Simulation summary

Crystal	Space group	Case	Method	Remark	WF [eV]
HfY2P3(100)	I4/mmm	11.6 Å thick film	r²SCAN	-	3.4
MgCa4Sr(110)	P4/mmm	8.5 Å thick film	r²SCAN	-	2.8
lead disulfide (PbS2)	-	(010) film, approx. thickness 10 Å, Ge instead of the outermost Pb	LDA	doubtful	4.8
Ga5PdRh4(110)	P4/mmm	8.4 Å thick film	r²SCAN	-	4.8
Ta5Sn	-	(010) film, about 14 Å thick ({110} on the underlying cubic axes)	r²SCAN	-	5.0
Sn4Co(100)	P4/nbm	12.4 Å thick film	r²SCAN	-	4.2
NiMn3(100)	I4/mmm	7.0 Å thick film	PBEsol	doubtful	4.7
MoV2B4(100)	Immm	6.0 Å thick film	PBEsol	-	4.7